Simulation summary

HSE06 run on SrCo3B2 (space group P6/mmm), neutral Sr vacancy, 36-atom cell, from the pure elements (remark: doubtful: it includes the strain energy of another functional's geometry) finished: E_f = -0.4 eV
HSE06 run on PtAgBi2O6 (space group No. 146), B_i^{×}, 30-atom host supercell finished: near-Fermi-level density of states (DOS, window half-width ≈ 0.4 eV) = 0.000 states/eV per atom
r2SCAN+SOC run on La2Pt3Sn (space group No. 194), Sb_Sn, substituted fraction x = 1/6 (remark: doubtful: it includes the strain energy of another functional's geometry) finished: substitution energy = -0.7 eV
r²SCAN run on Ca2LaCu (space group P4mm), (110) surface, 10.2 Å film finished: work function = 2.8 eV